Computed values

molybdenite (MoS2) (space group P63/mmc, No. 194), molybdenum-site tin
functional: r2SCAN+rVV10 with HSE06 band edges
trap level Et − Ev (0/−1): 0.40 eV
trap depth Ec − Et (0/−1): 1.07 eV
trap level Et − Ev (−1/−2): 0.94 eV
trap depth Ec − Et (−1/−2): 0.53 eV

Li2B6O9F2 (space group Cc, No. 9), lithium-site manganese, on the 4a site, fractional coordinates 0, 0.04, 0
functional: r2SCAN with HSE06 band edges
trap level Et − Ev (+2/+1): 0.62 eV
trap depth Ec − Et (+2/+1): 7.50 eV
trap level Et − Ev (+1/−1): 5.69 eV
trap depth Ec − Et (+1/−1): 2.43 eV
trap level Et − Ev (−1/−3): 7.55 eV
trap depth Ec − Et (−1/−3): 0.57 eV